Crystal, Space group, System, Functional, Remark, Result
Zr4N5, I4/m, -, OFR2, -, density of states within about 0.2 eV of the Fermi energy 0.198 states/eV per atom
BaLa2Zn3, P4/mmm, "(110) surface, 8.0 Å film", DFT-PBEsol, -, density of states within about 0.2 eV of the Fermi energy 0.985 states/eV per atom
SrMgPtGa2, Imm2, -, rev-vdW-DF2, -, density of states within about 0.2 eV of the Fermi energy 0.542 states/eV per atom
ScGaAl, -, "thin (001)-oriented layer, ca. 8 Å thick, in the ordered crystal's own setting, outermost Ga sites occupied by Ge", DFT-r2SCAN, doubtful, density of states within about 0.2 eV of the Fermi energy 0.607 states/eV per atom
ScAl2, P63/mmc, "(10-10) face, 13.8 Å thick layer", DFT-HSE06, -, density of states within about 0.2 eV of the Fermi energy 0.527 states/eV per atom
Sr2CaAg6, P6/mmm, "(10-10) face, 14.1 Å thick layer", DFT-r2SCAN, -, density of states within about 0.2 eV of the Fermi energy 0.331 states/eV per atom
TaRu3Al2, P4/mmm, "(110) face, 8.7 Å thick layer", r2SCAN+SOC, doubtful, density of states within about 0.2 eV of the Fermi energy 0.679 states/eV per atom
Ti2MoNi, P4/mmm, "(110) face, 6.6 Å thick layer", DFT-HSE06, -, density of states within about 0.2 eV of the Fermi energy 0.700 states/eV per atom
LaPdCuGa, R3m, "(11-20) face, 6.5 Å thick layer", DFT-HSE06, -, density of states within about 0.2 eV of the Fermi energy 0.449 states/eV per atom
TaIrSi, Pnma, "(001) surface, 7.3 Å film", TASK, -, density of states within about 0.2 eV of the Fermi energy 0.528 states/eV per atom
Ni3Sb, I4/mmm, "(100) surface, 5.5 Å film", HISS, -, density of states within about 0.2 eV of the Fermi energy 0.477 states/eV per atom
Cu4Al, -, "thin (110)-oriented layer, ~12 Å slab cut parallel to {210} of the cubic parent structure, with Ni occupying the outermost Cu sites", HISS, -, density of states within about 0.2 eV of the Fermi energy 0.283 states/eV per atom
MoRu7, P-6m2, "(11-20) surface, 6.8 Å film", MVS, -, density of states within about 0.2 eV of the Fermi energy 1.315 states/eV per atom
U2PtC2, I4/mmm, -, DFT-r2SCAN, -, density of states within about 0.2 eV of the Fermi energy 0.730 states/eV per atom; spin polarization ratio near the Fermi energy 39.26 %; highest spin magnetic moment among all atomic sites 1.505 Bohr magnetons
VPd2Cu, P4/mmm, -, DFT (LDA), -, density of states within about 0.2 eV of the Fermi energy 0.903 states/eV per atom
Ba2Sr3Pd, Immm, "(100) face, 11.0 Å thick layer", rMS-RPBEl, -, density of states within about 0.2 eV of the Fermi energy 1.131 states/eV per atom
MnP-type zirconium monotelluride, -, -, v2-sregTM, -, density of states within about 0.2 eV of the Fermi energy 0.423 states/eV per atom
Y4Ir2Pd, R-3m, -, r2SCAN+D3(BJ)-ATM, -, density of states within about 0.2 eV of the Fermi energy 0.475 states/eV per atom
TaW2Mo4, Cm, "(010) face, 7.9 Å thick layer", HSE12s, -, density of states within about 0.2 eV of the Fermi energy 0.742 states/eV per atom
La2Rh2Zn, C2/c, "(001) face, 7.7 Å thick layer", DFT-HSE06, -, density of states within about 0.2 eV of the Fermi energy 0.407 states/eV per atom
RhGe, Pnma, "(001) surface, 6.5 Å film", DFT-r2SCAN, -, density of states within about 0.2 eV of the Fermi energy 0.469 states/eV per atom
HgSb2, I41/amd, "(110) surface, 10.3 Å film", DFT-r2SCAN, doubtful, density of states within about 0.2 eV of the Fermi energy 0.374 states/eV per atom
TaSn2, I4/mcm, "(101) face, 10.8 Å thick layer", DFT-HSE06, -, density of states within about 0.2 eV of the Fermi energy 0.417 states/eV per atom
La2PtSn2, C2/m, "(010) face, 7.0 Å thick layer", DFT-r2SCAN, -, density of states within about 0.2 eV of the Fermi energy 0.708 states/eV per atom
BaMgAu2Ga, I-4m2, "(100) surface, 6.6 Å film", DFT-HSE06, doubtful, density of states within about 0.2 eV of the Fermi energy 0.343 states/eV per atom
Cd4HgO5, C2/m, "(100) face, 9.6 Å thick layer", DFT-PBEsol, -, density of states within about 0.2 eV of the Fermi energy 0.315 states/eV per atom
MnSbTe, P3m1, "2D sheet, 3-layer-thick film", rev-vdW-DF2+SOC, -, density of states within about 0.2 eV of the Fermi energy 0.573 states/eV per atom; highest spin magnetic moment among all atomic sites 3.034 Bohr magnetons; largest absolute orbital contribution to an atom's magnetic moment 0.070 Bohr magnetons
CaLaNiCu, Amm2, "(010) face, 3.9 Å thick layer", MS0, doubtful, density of states within about 0.2 eV of the Fermi energy 0.804 states/eV per atom
TaNb2O6, P42/mnm, "(001) face, 4.4 Å thick layer", DFT-PBEsol, -, density of states within about 0.2 eV of the Fermi energy 0.622 states/eV per atom
AuSn4Sb, C2/c, "(110) surface, 11.4 Å film", DFT-r2SCAN, -, density of states within about 0.2 eV of the Fermi energy 0.416 states/eV per atom
Pt4In, Imma, "(001) face, 20.8 Å thick layer", SOGGA, -, density of states within about 0.2 eV of the Fermi energy 0.781 states/eV per atom
TiSnSe4, C2/m, "sheet, 4 layers", TM, -, density of states within about 0.2 eV of the Fermi energy 0.305 states/eV per atom